the aqueous cleavage of the Si-H bond of Si(OSiH3)3-H (a cluster model of silicon's native oxide) by water (helped by H3PO4) (with 3 extra explicit water molecules and 1 M etchant, via an associative route) was studied in ωB97M-V/SMD//B3LYP-D4 (remark: this method missed its lab check), where its ΔE$_{elec}$ of the reactant complex vs. separated reactants equals -27.5 kJ mol⁻¹, its electronic energy change from the separated reactants to the first transition state (forming the Si-O bond) equals 0.4 kJ mol⁻¹, its electronic energy of the adduct intermediate relative to the separated reactants equals -3.0 kJ mol⁻¹, its electronic energy of the second transition state relative to the separated reactants (Si-H breaks and 2 H transfers) equals 57.4 kJ/mol and its electronic energy ΔE of the product complex referenced to the free reactants equals -95.7 kJ mol⁻¹.
aqueous Si–Cl bond cleavage in SiH$_{3}$-Cl by H2O with the assistance of HF (with 3 extra explicit water molecules and 1 M etchant, via an associative route) was studied in ωB97M-V/SMD//B3LYP-D4 (remark: this method missed its lab check), where its ΔE$_{elec}$ of the reactant complex vs. separated reactants equals -20.5 kJ mol⁻¹, its electronic energy of the adduct intermediate relative to the separated reactants equals -29.9 kJ mol⁻¹, its relative electronic energy of TS2 (Si–Cl scission with 4 H transfers, separated reactants = 0) equals -12.0 kJ mol⁻¹ and its electronic energy ΔE of the product complex referenced to the free reactants equals -46.8 kJ mol⁻¹.
F⁻ attack on a Si(OH)$_{3}$-NHBH$_{2}$ cluster representing SiBN with Si–N bond rupture in aqueous medium (with 3 extra explicit water molecules and 1 M etchant, via an associative route) was studied in ωB97M-V/SMD//B3LYP-D4 (remark: this method missed its lab check), where its ΔE$_{elec}$ of the reactant complex vs. separated reactants equals -61.6 kJ mol⁻¹, its electronic energy change from the separated reactants to the first transition state (forming the Si-F bond) equals -38.4 kJ mol⁻¹, its electronic energy of the adduct intermediate relative to the separated reactants equals -49.7 kJ mol⁻¹, its relative electronic energy of transition state 2 (Si-N scission and H transfer, separated reactants as zero) equals 23.5 kJ mol⁻¹ and its electronic energy ΔE of the product complex referenced to the free reactants equals -84.3 kJ mol⁻¹.
the aqueous oxidation of the Si-P bond of SiH2(OH)-PH2 (a cluster model of phosphorus-doped silicon) by peracetic acid (1 M etchant, +3 explicit H2O, multi-step oxidation) was studied in ωB97M-V/SMD//B3LYP-D4 (remark: this method missed its lab check), where its ΔE$_{elec}$ of the reactant complex vs. separated reactants equals -33.9 kJ mol⁻¹, its electronic energy of the first transition state relative to the separated reactants (P-O forms and O-O breaks) equals 44.0 kJ/mol, its electronic energy of the first intermediate relative to the separated reactants (with the bond whole after the oxidant has split) equals -338.6 kJ/mol, its electronic energy of TS2 (Si–O bond formation) relative to separated reactants equals -326.7 kJ mol⁻¹, its electronic energy of the second intermediate relative to the separated reactants (adduct after the oxidant has split) equals -393.8 kJ/mol and its electronic energy of the third intermediate relative to the separated reactants (with the bond whole after the oxidant has split) equals -363.6 kJ/mol.
the aqueous cleavage of the Si-H bond of Si(GeH3)2(SiH3)-H (a cluster model of SiGe) by HF (3 further explicit waters, etchant at 1 mol/L, associative path) was studied in ωB97M-V/SMD//B3LYP-D4 (remark: this method missed its lab check), where its ΔE$_{elec}$ of the reactant complex vs. separated reactants equals -24.2 kJ mol⁻¹, its electronic energy of TS1 (Si–F bond formation and 2 H transfers) relative to the separated reactants equals 31.1 kJ mol⁻¹, its electronic energy of the adduct intermediate relative to the separated reactants equals 29.2 kJ mol⁻¹, its relative electronic energy of TS2 (Si–H scission with H transfer, separated reactants = 0) equals 49.9 kJ mol⁻¹ and its electronic energy ΔE of the product complex referenced to the free reactants equals -53.7 kJ mol⁻¹.
aqueous Si–N hydrolysis of the Si(NH$_{2}$)$_{2}$F-NHSiH$_{3}$ cluster model of SiN_x with water as the attacking species (in neat water with 6 additional explicit waters, associative route) was studied in ωB97M-V/SMD//B3LYP-D4 (remark: this method missed its lab check), where its ΔE$_{elec}$ of the reactant complex vs. separated reactants equals -35.0 kJ mol⁻¹, its electronic energy change from the separated reactants to the first transition state (forming the Si-O bond) equals -24.8 kJ mol⁻¹, its electronic energy of formation of the first intermediate (adduct) from the isolated reactants equals -39.2 kJ mol⁻¹, its second-step (H transfer) transition-state electronic energy relative to the reactants at infinite separation equals -8.7 kJ mol⁻¹, its electronic energy of the adduct intermediate IM2 with respect to the separated reactants equals -10.3 kJ mol⁻¹ and its ΔE$_{elec}$ of the third TS (2 H transfers) relative to the isolated reactants equals -9.2 kJ mol⁻¹.
the aqueous cleavage of the Sn-O bond of Sn(OH)3-OSi(OH)3 (a cluster model of a silicate of Sn) by HCl (3 further explicit waters, etchant at 1 mol/L, its parts already together, a path on which the metal first binds the new group) was studied in ωB97M-V/SMD//B3LYP-D4 (remark: this method missed its lab check; includes the metal's uptake of water; the metal may hold too few waters; forms with a further bridge, which can be much lower, were left out), where its ΔE$_{elec}$ of the reactant complex vs. separated reactants equals -135.6 kJ mol⁻¹, its electronic energy change from the separated reactants to the first transition state (forming the Sn-Cl bond) equals -108.5 kJ mol⁻¹, its electronic energy of the 1st intermediate (target bond intact, non-water ligand added to the metal) minus the sum of the electronic energies of the isolated reactants equals -158.2 kJ mol⁻¹, its TS2 electronic energy (2 × H transfer, vs. free reactants) equals -113.3 kJ mol⁻¹, its electronic energy of the second intermediate (bond intact, new non-water ligand on the metal) relative to separated reactants equals -133.0 kJ mol⁻¹ and its electronic energy ΔE of the third TS (rupture of the Sn–O bond) measured from the isolated reactants equals -114.4 kJ mol⁻¹.
Within ωB97M-V/SMD//B3LYP-D4, Ti–N bond scission by HCl(aq) in the Ti(OH)$_{3}$-NH$_{2}$ cluster model of an oxidized Ti nitride surface (3 extra explicit H2O, [preassociated etchant] = 1 M, via initial coordination of the entering group to the metal) (remark: this method missed its lab check; includes the metal's uptake of water; the metal may hold too few waters) is found to have a ΔE$_{elec}$ of the reactant complex vs. separated reactants of -116.1 kJ mol⁻¹, an electronic energy change from the separated reactants to the first transition state (forming the Ti-Cl bond) of 15.2 kJ mol⁻¹, an electronic energy of the 1st intermediate (target bond intact, non-water ligand added to the metal) minus the sum of the electronic energies of the isolated reactants of -18.1 kJ mol⁻¹, a TS2 electronic energy (2 × H transfer, vs. free reactants) of 12.5 kJ mol⁻¹, an electronic energy of the second intermediate (bond intact, new non-water ligand on the metal) relative to separated reactants of -109.7 kJ mol⁻¹ and an electronic energy ΔE of the third TS (rupture of the Ti–N bond) measured from the isolated reactants of -71.9 kJ mol⁻¹.
Within ωB97M-V/SMD//B3LYP-D4, Si-Si bond cleavage in Si(SiH$_{3}$)F$_{2}$-SiH$_{3}$ (a cluster model of silicon) by OH⁻ in aqueous solution (with 3 extra explicit water molecules and 1 M etchant, via an associative route) (remark: this method missed its lab check) is found to have a ΔE$_{elec}$ of the reactant complex vs. separated reactants of -40.4 kJ mol⁻¹, an electronic energy of TS1 (Si–O bond formation and 2 H transfers) relative to the separated reactants of -28.2 kJ mol⁻¹, an electronic energy of formation of the first intermediate (adduct) from the isolated reactants of -131.5 kJ mol⁻¹, a second-transition-state electronic energy ΔE measured from the isolated reactants (Si–Si bond scission) of -85.3 kJ mol⁻¹, a relative electronic energy of the second intermediate (bond cleaved, new group at the center, separated reactants set to zero) of -88.5 kJ mol⁻¹ and a ΔE$_{elec}$ of the third TS (2 H transfers) relative to the isolated reactants of -66.6 kJ mol⁻¹.
Within ωB97M-V/SMD//B3LYP-D4, the cleavage of the Si–N bond of the silicon nitride cluster model Si(OH)$_{3}$-NH$_{2}$ by H$_{3}$PO$_{4}$ in aqueous solution (with 4 extra explicit water molecules and 1 M etchant, via an associative route) (remark: this method missed its lab check) is found to have a ΔE$_{elec}$ of the reactant complex vs. separated reactants of -76.5 kJ mol⁻¹, an electronic energy change from the separated reactants to the first transition state (forming the Si-O bond) of -71.3 kJ mol⁻¹, an electronic energy of the adduct intermediate relative to the separated reactants of -110.6 kJ mol⁻¹, an electronic energy of the second transition state (Si–N bond breaking) with respect to the isolated reactants of -73.7 kJ mol⁻¹ and an electronic energy ΔE of the product complex referenced to the free reactants of -142.3 kJ mol⁻¹.
the aqueous cleavage of the Si-Cl bond of SiH(SiH3)2-Cl (a cluster model of silicon after a halogen's etch) by OH⁻ (3 further explicit waters, etchant at 1 mol/L, direct path with no adduct) was studied in ωB97M-V/SMD//B3LYP-D4 (remark: this method missed its lab check), where its ΔE$_{elec}$ of the reactant complex vs. separated reactants equals -26.1 kJ mol⁻¹ and its electronic energy ΔE of the product complex referenced to the free reactants equals -150.7 kJ mol⁻¹.
H$_{3}$PO$_{4}$ attack on a SiF$_{3}$-OSi(OH)F$_{2}$ cluster representing SiO$_{2}$ with Si–O bond rupture in aqueous medium (with 3 extra explicit water molecules and 1 M etchant, via an associative route) was studied in ωB97M-V/SMD//B3LYP-D4 (remark: this method missed its lab check), where its ΔE$_{elec}$ of the reactant complex vs. separated reactants equals -57.7 kJ mol⁻¹, its electronic energy of formation of the first intermediate (adduct) from the isolated reactants equals -80.3 kJ mol⁻¹, its electronic energy of TS2 (Si–O bond formation) relative to separated reactants equals -60.8 kJ mol⁻¹, its electronic energy of the adduct intermediate IM2 with respect to the separated reactants equals -74.5 kJ mol⁻¹, its third-transition-state electronic energy ΔE measured from the isolated reactants (Si–O bond scission accompanied by H transfer) equals -41.2 kJ mol⁻¹ and its electronic energy ΔE of the product complex referenced to the free reactants equals -55.5 kJ mol⁻¹.
Within ωB97M-V/SMD//B3LYP-D4, the aqueous cleavage of the Si-O bond of Si(CH3)2(OH)-OSiH3 (a cluster model of a low-k organosilicate) by F⁻ (3 further explicit waters, etchant at 1 mol/L, associative path) (remark: this method missed its lab check) is found to have a ΔE$_{elec}$ of the reactant complex vs. separated reactants of -46.1 kJ mol⁻¹, an electronic energy change from the separated reactants to the first transition state (forming the Si-F bond) of -3.9 kJ mol⁻¹, an electronic energy of the adduct intermediate relative to the separated reactants of -16.8 kJ mol⁻¹, an electronic energy of the second transition state (Si–O bond breaking) with respect to the isolated reactants of -0.2 kJ mol⁻¹ and an electronic energy ΔE of the product complex referenced to the free reactants of -24.5 kJ mol⁻¹.
the aqueous cleavage of the Si-F bond of Si(OSiH3)3-F (a cluster model of fluorinated SiO2) by OH⁻ (with 3 extra explicit water molecules and 1 M etchant, via an associative route) was studied in ωB97M-V/SMD//B3LYP-D4 (remark: this method missed its lab check), where its ΔE$_{elec}$ of the reactant complex vs. separated reactants equals -38.8 kJ mol⁻¹, its electronic energy of the adduct intermediate relative to the separated reactants equals -116.3 kJ mol⁻¹, its electronic energy of the second transition state (Si–F bond breaking) with respect to the isolated reactants equals -103.3 kJ mol⁻¹ and its electronic energy ΔE of the product complex referenced to the free reactants equals -108.2 kJ mol⁻¹.
the aqueous cleavage of the Si-B bond of SiH2(OH)-BH3⁻ (a cluster model of boron-doped silicon) by water (3 further explicit waters, in pure water, direct path with no adduct) was studied in ωB97M-V/SMD//B3LYP-D4 (remark: this method missed its lab check), where its ΔE$_{elec}$ of the reactant complex vs. separated reactants equals -31.3 kJ mol⁻¹, its electronic energy of the first transition state relative to the separated reactants (H transfer) equals 104.7 kJ/mol, its electronic energy of the intermediate relative to the separated reactants (with the bond whole) equals -0.8 kJ/mol, its electronic energy of the second transition state relative to the separated reactants (Si-O forms and Si-B breaks) equals 6.3 kJ/mol and its electronic energy ΔE of the product complex referenced to the free reactants equals -124.3 kJ mol⁻¹.
H$_{3}$O⁺-assisted hydrolysis of Si(CH$_{3}$)$_{3}$–CH$_{3}$ (a cluster mimicking low-k organosilica) at the Si–C bond in water (explicit solvation by 3 extra waters, 1 molar etchant, dissociative channel) was studied in ωB97M-V/SMD//B3LYP-D4 (remark: this method missed its lab check; probably too high, as the hydronium must stay beside the bond), where its ΔE$_{elec}$ of the reactant complex vs. separated reactants equals -24.7 kJ mol⁻¹, its electronic energy of the first transition state relative to the separated reactants (Si-C breaks and H transfer) equals 106.5 kJ/mol, its electronic energy of the intermediate relative to the separated reactants (with the bond broken and nothing in its place) equals 79.3 kJ/mol, its electronic energy of the second transition state relative to the separated reactants (Si-O forms and H transfer) equals 84.8 kJ/mol and its electronic energy ΔE of the product complex referenced to the free reactants equals -106.1 kJ mol⁻¹.
Within ωB97M-V/SMD//B3LYP-D4, H$_{3}$PO$_{4}$ attack on a Si(OH)$_{2}$F-OSi(OH)$_{3}$ cluster representing SiO$_{2}$ with Si–O bond rupture in aqueous medium (with 3 extra explicit water molecules and 1 M etchant, via an associative route) (remark: this method missed its lab check) is found to have a ΔE$_{elec}$ of the reactant complex vs. separated reactants of -67.4 kJ mol⁻¹, an electronic energy change from the separated reactants to the first transition state (forming the Si-O bond) of -48.6 kJ mol⁻¹, an electronic energy of formation of the first intermediate (adduct) from the isolated reactants of -58.9 kJ mol⁻¹, a second-step (H transfer) transition-state electronic energy relative to the reactants at infinite separation of -31.4 kJ mol⁻¹, an electronic energy of the adduct intermediate IM2 with respect to the separated reactants of -38.6 kJ mol⁻¹ and an electronic energy ΔE of the third TS (rupture of the Si–O bond) measured from the isolated reactants of -35.0 kJ mol⁻¹.
the cleavage of the Si-N bond in Si(NH$_{2}$)$_{3}$-NH$_{2}$ (Si3N4 cluster model) by aqueous HF in the presence of HCl (associative mechanism, 3 additional explicit waters, preformed etchant complex at 1 mol/L) was studied in ωB97M-V/SMD//B3LYP-D4 (remark: this method missed its lab check), where its ΔE$_{elec}$ of the reactant complex vs. separated reactants equals -119.0 kJ mol⁻¹, its electronic energy change from the separated reactants to the first transition state (forming the Si-F bond) equals -108.1 kJ mol⁻¹, its electronic energy of formation of the first intermediate (adduct) from the isolated reactants equals -213.1 kJ mol⁻¹, its electronic energy of the adduct intermediate IM2 with respect to the separated reactants equals -212.0 kJ mol⁻¹, its electronic energy of the second transition state (Si–N bond breaking) with respect to the isolated reactants equals -146.4 kJ mol⁻¹ and its electronic energy ΔE of the product complex referenced to the free reactants equals -244.6 kJ mol⁻¹.
Within ωB97M-V/SMD//B3LYP-D4, silicon–fluorine bond cleavage in Si(OH)$_{3}$-F by NH$_{3}$ under aqueous conditions (with 3 extra explicit water molecules and 1 M etchant, via an associative route) (remark: this method missed its lab check) is found to have a ΔE$_{elec}$ of the reactant complex vs. separated reactants of -57.2 kJ mol⁻¹, an electronic energy change from the separated reactants to the first transition state (forming the Si-N bond) of -32.5 kJ mol⁻¹, an electronic energy of the adduct intermediate relative to the separated reactants of -63.0 kJ mol⁻¹, an electronic energy of the second transition state (Si–F bond breaking) with respect to the isolated reactants of -5.0 kJ mol⁻¹ and an electronic energy ΔE of the product complex referenced to the free reactants of -9.4 kJ mol⁻¹.
Ge–O bond cleavage in Ge(OH)$_{3}$-OSiH$_{3}$ (a cluster model of SiGe oxide) by aqueous OH⁻ (with 3 extra explicit water molecules and 1 M etchant, via an associative route) was studied in ωB97M-V/SMD//B3LYP-D4 (remark: this method missed its lab check), where its ΔE$_{elec}$ of the reactant complex vs. separated reactants equals -90.7 kJ mol⁻¹, its electronic energy ΔE of transition state 1 (hydrogen transfer and Ge–O bond formation) referenced to the free reactants equals -60.6 kJ mol⁻¹, its electronic energy of the adduct intermediate relative to the separated reactants equals -114.7 kJ mol⁻¹, its electronic energy of the second transition state (Ge–O bond breaking) with respect to the isolated reactants equals -79.5 kJ mol⁻¹ and its electronic energy ΔE of the product complex referenced to the free reactants equals -96.4 kJ mol⁻¹.
Within ωB97M-V/SMD//B3LYP-D4, HCl attack on a Si(OSiH$_{3}$)(OH)$_{2}$-OSiH$_{3}$ cluster representing SiO$_{2}$ with Si–O bond rupture in aqueous medium (associative mechanism, 3 additional explicit waters, preformed etchant complex at 1 mol/L) (remark: this method missed its lab check) is found to have a ΔE$_{elec}$ of the reactant complex vs. separated reactants of -48.4 kJ mol⁻¹, an electronic energy of TS1 (Si–Cl bond formation and 2 H transfers) relative to the separated reactants of 20.0 kJ mol⁻¹, an electronic energy of the adduct intermediate relative to the separated reactants of 18.3 kJ mol⁻¹, an electronic energy of the second transition state (Si–O bond breaking) with respect to the isolated reactants of 23.6 kJ mol⁻¹ and an electronic energy ΔE of the product complex referenced to the free reactants of 2.1 kJ mol⁻¹.
Within ωB97M-V/SMD//B3LYP-D4, Si–C bond cleavage in the SiC or SiCO cluster model Si(OH)$_{3}$-CH$_{2}$SiH$_{3}$ by F⁻ in aqueous solution (with 6 extra explicit water molecules and 1 M etchant, via an associative route) (remark: this method missed its lab check) is found to have a ΔE$_{elec}$ of the reactant complex vs. separated reactants of -70.8 kJ mol⁻¹, an electronic energy change from the separated reactants to the first transition state (forming the Si-F bond) of -26.6 kJ mol⁻¹, an electronic energy of the adduct intermediate relative to the separated reactants of -42.4 kJ mol⁻¹, a relative electronic energy of transition state 2 (Si-C scission and H transfer, separated reactants as zero) of 76.4 kJ mol⁻¹ and an electronic energy ΔE of the product complex referenced to the free reactants of -121.9 kJ mol⁻¹.
Within ωB97M-V/SMD//B3LYP-D4, the aqueous cleavage of the B-O bond of B(OH)2-OSi(OH)3 (a cluster model of borosilicate glass) by F⁻ with NH4⁺ (3 further explicit waters, etchant at 1 mol/L, its parts already together, associative path) (remark: this method missed its lab check) is found to have a ΔE$_{elec}$ of the reactant complex vs. separated reactants of -69.7 kJ mol⁻¹, an electronic energy change from the separated reactants to the first transition state (forming the B-F bond) of -38.1 kJ mol⁻¹, an electronic energy of the adduct intermediate relative to the separated reactants of -77.4 kJ mol⁻¹, an electronic energy of the second transition state (B–O bond breaking) with respect to the isolated reactants of -10.9 kJ mol⁻¹ and an electronic energy ΔE of the product complex referenced to the free reactants of -66.8 kJ mol⁻¹.
the oxidation of the germanium model compound Ge(OH)$_{3}$–GeH$_{3}$ at its Ge–Ge bond by the HO$_{2}$⁻ anion in water (1 M etchant, +3 explicit H2O, multi-step oxidation) was studied in ωB97M-V/SMD//B3LYP-D4 (remark: this method missed its lab check), where its ΔE$_{elec}$ of the reactant complex vs. separated reactants equals -60.3 kJ mol⁻¹, its electronic energy change from the separated reactants to the first transition state (forming the Ge-O bond) equals -46.6 kJ mol⁻¹, its electronic energy of the adduct intermediate relative to the separated reactants equals -67.1 kJ mol⁻¹ and its electronic energy ΔE of the product complex referenced to the free reactants equals -437.3 kJ mol⁻¹.